Simulation summary

## β-Si3N4(0001) with 6.0 NH2 and 6.0 NH per nm², Cr atom (in C5CrO5; bonded to 5 C, and to N of the surface) of the adsorbed product of the step Cr(CO)6 → Cr(CO)5* + CO, coverage 0.67 per nm²
PBEsol ΔSCF on r2SCAN+rVV10 geometries results
remark: its lab check passed, but had no case like this; its calibration, in a metal, may not carry over; the product may have lower forms; less sure for a transition metal in a compound
core-level Cr 2p3/2 binding energy (from the vacuum level of the adsorbate-free surface, calibrated to one measured line): 579.01 eV

## (101)-oriented α-cristobalite SiO2 with a single-silanol surface concentration of 4.9 × 10¹⁴ cm⁻², Cr atom (in C5CrO5; bonded to 5 C, and to O of the surface) of the adsorbed product of the step Cr(CO)6 → Cr(CO)5* + CO, coverage 0.61 per nm²
r2SCAN ΔSCF on r2SCAN+rVV10 geometries results
remark: its lab check passed, but had no case like this; its calibration, in a metal, may not carry over; the product may have lower forms; less sure for a transition metal in a compound
core-level Cr 2p3/2 binding energy (from the vacuum level of the adsorbate-free surface, calibrated to one measured line): 580.52 eV